Formula, Theory, Remark, Base-10 logarithm of the desorption rate constant in s⁻¹ at 200 °C, Base-10 logarithm of the desorption rate constant in s⁻¹ at 300 °C, Base-10 logarithm of the desorption rate constant in s⁻¹ at 400 °C
H2 adsorbed on Mo(321), detailed balance with unit sticking on optB88-vdW//rev-vdW-DF2, the same calculation in rev-vdW-DF2 missed its lab check on binding energies, 10.6, 11.3, 11.8